An H atom (neighbours Zn at 1.76 Å (which has 4 O), Zn at 1.89 Å (4 O); nearest O at 2.27 and 2.30 Å) with the most spin in its sphere at interstitial H (charge 0; as H on metal; nearest metals Zn at 1.8 Å, Zn at 1.9 Å, Ga at 2.5 Å, Ga at 3.2 Å and Zn at 3.5 Å) in amorphous gallium zinc oxide with an atomic Ga:Zn ratio of 1:1 was studied in LAK on r²SCAN geometries (remark: a learned potential made the glass; the structure isn't a minimum in HSE06; this form is never the stable one in HSE06), where its ¹H Fermi contact hyperfine coupling equals 800 MHz, its smallest-magnitude principal value of the ¹H hyperfine tensor equals 797 MHz, its middle eigenvalue of the ¹H hyperfine matrix (ordered by magnitude) equals 800 MHz and its largest-magnitude principal value of the ¹H hyperfine tensor equals 802 MHz.

Within PBEsol + transition-state theory with r²SCAN vibrations, the Li adatom on Li-terminated L12 Al3Li(100) (top atoms shifted to the lowest form found in the cut's own cell) (remark: the same calculation in r2SCAN missed its lab check on pure metals' adatoms; this form of the face wouldn't be stable in equilibrium) is found to have a log10 of the defect diffusivity in cm²/s at 300 °C of -3.7, a log10 of the surface-layer thickness–diffusivity product for mass transport (δD, cm^3 s^-1), 100 °C, at exact stoichiometry of -14.7, a log10 of the surface-layer thickness–diffusivity product for mass transport (δD, cm^3 s^-1), 300 °C, at exact stoichiometry of -13.1 and a log10 of the surface-layer thickness–diffusivity product for mass transport (δD, cm^3 s^-1), 400 °C, at exact stoichiometry of -12.6.